Within r2SCAN meta-GGA, Pt15NiSi24 (P3m1) is found to have a magnetic moment of 0.0 μB per atom.
Within r2SCAN meta-GGA, Co2PrAs2(103) surface (I4/mmm) is found to have a surface energy of 0.9 J/m².
ScHf6N8 (Fm-3m) was studied in r2SCAN meta-GGA, where its shear modulus equals 186 GPa and its Young's modulus equals 449 GPa.
Within r2SCAN meta-GGA, Ru3ThB2(10-11) surface (P6/mmm) is found to have a surface energy of 2.1 J/m².